Calculated properties

Hf3Se5Te, sheet, -1.2% biaxial strain in its plane
functional: MACE-MPA-0 (machine-learned potential)
energy relative to the unstrained structure: 2.705 meV/atom
average in-plane stress (tensile positive): -0.866 N/m

SnGeSi2O8 [P1], +1.5% biaxial strain in the (001) plane
functional: PET-OMat-S (machine-learned potential)
energy relative to the unstrained structure: 2.319 meV/atom
mean in-plane stress (negative in compression): 1.450 GPa

Pb2SeTe [R-3m], +1% biaxial strain in the (0001) plane, other dimensions held
functional: r2SCAN
energy relative to the unstrained structure: 1.982 meV/atom
mean in-plane stress (negative in compression): 1.003 GPa

InSc2AlO6 [R3, No. 146], (0001)-plane biaxial strain: +0.5%
functional: PBE
remark: doubtful: it includes the strain energy of another functional's geometry
energy relative to the unstrained structure: -4.824 meV/atom

Li2TaNbO6 [R3, No. 146], (0001)-plane biaxial strain: +1.2%
functional: PET-MAD-S 1.6 (machine-learned potential)
energy relative to the unstrained structure: 3.184 meV/atom
mean in-plane stress (negative in compression): 3.822 GPa

In4TeSeS2 [P3m1, No. 156], (0001)-plane biaxial strain: +3%
functional: PBE+D3(BJ)
energy relative to the unstrained structure: 10.73 meV/atom
mean in-plane stress (negative in compression): 1.885 GPa

WMoN2 [P-3m1], -1.5% uniaxial strain along [0001]
functional: PET-OMat-S (machine-learned potential)
energy relative to the unstrained structure: 4.070 meV/atom
uniaxial stress (+ tensile, − compressive): -8.942 GPa

Sr3MgPtO6 [R-3c], -0.8% uniaxial strain along [1-100]
functional: LDA
energy relative to the unstrained structure: 0.526 meV/atom
uniaxial stress (+ tensile, − compressive): -1.447 GPa

CuSbPCl [P3m1, No. 156], (0001) plane strained biaxially by -2.25%, remaining dimensions unchanged
functional: LDA
energy relative to the unstrained structure: 9.476 meV/atom
mean in-plane stress (negative in compression): -3.429 GPa

ZrTi3O8 [Immm, No. 71], (001)-plane biaxial strain: +1%
functional: rigid-ion Morse (force field)
energy relative to the unstrained structure: 3.824 meV/atom
mean in-plane stress (negative in compression): 5.418 GPa

TaTiN2 [P-6, No. 174], (0001)-plane biaxial strain: -0.75%
functional: MACE-MPA-0 (machine-learned potential)
energy relative to the unstrained structure: 2.105 meV/atom
mean in-plane stress (negative in compression): -4.225 GPa

Li4AuCuSb2 [R3m, No. 160], (0001)-plane biaxial strain: +2%
functional: optB88-vdW
energy relative to the unstrained structure: 5.411 meV/atom
mean in-plane stress (negative in compression): 2.398 GPa

YScInN3 [Imm2, No. 44], sheared by +3.6% between the [001] and [100] axes
functional: r²SCAN+rVV10
energy relative to the unstrained structure: 4.087 meV/atom
σ_shear: 2.803 GPa

Sn7Ge [P-43m, No. 215], (110)-plane biaxial strain: -1.5%
functional: GFN1-xTB (tight binding)
energy relative to the unstrained structure: 3.836 meV/atom
mean in-plane stress (negative in compression): -1.072 GPa

MgZnO2 [P-4m2], -2% biaxial strain in the (001) plane
functional: LDA
energy relative to the unstrained structure: 3.162 meV/atom
mean in-plane stress (negative in compression): -2.194 GPa

NbMo [Cmmm, No. 65], sheared by +2.25% between the [010] and [100] axes
functional: PET-OMAD-S (machine-learned potential)
energy relative to the unstrained structure: 1.067 meV/atom
σ_shear: 0.921 GPa

GeSi7 [Pmm2, No. 25], sheared by +1.5% between the [100] and [010] axes
functional: PET-OMAD-S (machine-learned potential)
energy relative to the unstrained structure: 0.525 meV/atom
σ_shear: 0.543 GPa

2H-SiC [P63mc], +1% uniaxial strain along [0001]
functional: PBE
energy relative to the unstrained structure: 1.681 meV/atom
uniaxial stress (+ tensile, − compressive): 5.160 GPa

InGa2P3 [Cmc2_1, No. 36], uniaxial strain ε = -1% along [100]
functional: GFN1-xTB (tight binding)
energy relative to the unstrained structure: 0.729 meV/atom
uniaxial stress (+ tensile, − compressive): -1.021 GPa

In5GaBi6 [P-4m2, No. 115], (100)-plane biaxial strain: -1.5%
functional: PET-OMAD-S (machine-learned potential)
energy relative to the unstrained structure: 1.468 meV/atom
mean in-plane stress (negative in compression): -0.532 GPa

Ga2NP [P3m1, No. 156], (0001)-plane biaxial strain: -3%
functional: SevenNet-l3i5 (machine-learned potential)
energy relative to the unstrained structure: 12.52 meV/atom
mean in-plane stress (negative in compression): -3.922 GPa

CoNiGeSi [Pm, No. 6], [001] axis strained by +2%, remaining dimensions unchanged
functional: MACE-MPA-0 (machine-learned potential)
energy relative to the unstrained structure: 3.149 meV/atom
uniaxial stress (+ tensile, − compressive): 3.928 GPa

Zn2BiNbN4 [Pm, No. 6], (010)-plane biaxial strain: -1.5%
functional: PBEsol
energy relative to the unstrained structure: 4.277 meV/atom
mean in-plane stress (negative in compression): -3.281 GPa

BC8 Sn, uniaxial strain ε = -1% along [001]
functional: GFN1-xTB (tight binding)
energy relative to the unstrained structure: 0.259 meV/atom
uniaxial stress (+ tensile, − compressive): -0.244 GPa